First-principles data

Within DFT (r2SCAN), a Ga atom (with a share of the trapped electrons; neighbours O at 1.86, 1.87 and 1.97 Å; nearest metal Ga at 2.39 Å; 2.34 Å from the defect) at interstitial H (charge -1; as a hydroxyl; nearest metals Ga at 2.3 Å, Zn at 2.5 Å, In at 2.6 Å, Ga at 3.1 Å and In at 3.1 Å) in amorphous In-Ga-Zn-O (In:Ga:Zn = 2:3:1) (remark: such values missed their lab check; a learned potential made the glass; metals trap two of the electrons, and in HSE06 such forms are almost never as stable as charge +1; includes a lasting rearrangement of the glass) is found to have a quadrupole coupling C_Q of ⁷¹Ga of -26.1 MHz and a field-gradient asymmetry η of 0.85.
the Wulff shape of non-polar orthorhombic (Pbcn) ZrO2 (with water at a chemical potential of -1.5 eV from a free molecule's energy at 0 K, built from the faces (001), (010), (011), (100), (101), (110), (111)) was studied in r²SCAN+rVV10 (remark: not checked against measurements; the Pbcn crystal isn't quite a minimum), where its area share of the (110) faces equals 27 %, its area share of the (010) faces equals 4 % and its area share of the (011) faces equals 1 %.